Calculated properties

CuZnO2 [R-3m] was studied in SevenNet-l3i5 (machine-learned potential), where its average volume per atom equals 10 Å3/atom. Within HSE06@PBE, KNaSe [Pnma] is found to have a calculated band gap E<sub>g</sub> of 3.1 eV. Cs<sub>2</sub>MnNiI<sub>6</sub> [P-3m1, trigonal] (-3.6% [1-100] uniaxial strain) was studied in PET-OMat-S (machine-learned potential), where its average volume per atom equals 40 Å3/atom. Within PET-OMAD-S (machine-learned potential), CsSr<sub>4</sub> [R-3m, rhombohedral] is found to have a B<sub>0</sub> of 9 GPa.